{"formula": "dinickel silicide", "case": "slab cut parallel to the (100) plane, ~8 Å thick, outermost Ni replaced by Pt", "xc": "HISS", "E_vac − E_F [eV]": 5.19}
{"formula": "Mg3La", "case": "(0001) film, about 8 Å thick, with Sc for the outermost La", "xc": "SCAN+rVV10", "E_vac − E_F [eV]": 3.76}
{"formula": "Ag6Cu", "sg": "R-3", "case": "(10-11) slab, 14.2-Å-thick slab", "xc": "DFT (PBEsol)", "E_vac − E_F [eV]": 4.29}
{"formula": "SrMgPdSi2", "sg": "I-4m2", "case": "(100) slab, 8.5-Å-thick slab", "xc": "r2SCAN+rVV10", "E_vac − E_F [eV]": 3.60}
{"formula": "Sr5Ca2", "sg": "C2/m", "case": "(110) slab, 10.6-Å-thick slab", "xc": "HSE06 hybrid DFT", "E_vac − E_F [eV]": 2.62}
{"formula": "LaN2", "sg": "Fm-3m", "case": "(110) slab, 8.1-Å-thick slab", "xc": "MS-PBEl", "remark": "doubtful: the cells may differ in a second way, such as a distortion that only some of them made, so their differences needn't come from the stated change", "E_vac − E_F [eV]": 1.62}
{"formula": "NiHfAs2", "sg": "Pnma", "case": "(001) slab, 13.0-Å-thick slab", "xc": "DFT (PBEsol)", "E_vac − E_F [eV]": 4.72}
{"formula": "RhPt3Pd3", "sg": "R-3", "case": "(0001) slab, 9.0-Å-thick slab", "xc": "BEEF-vdW", "E_vac − E_F [eV]": 5.60}